Hf₈C₃N₄ in C2/m, neutral Va_N center by r²SCAN -> change in net spin moment caused by a single vacancy 0.00 μB
intermetallic Ir₂Zn₂Al in I4/mmm, neutral Va_Zn center by r²SCAN -> change in net spin moment caused by a single vacancy 0.00 μB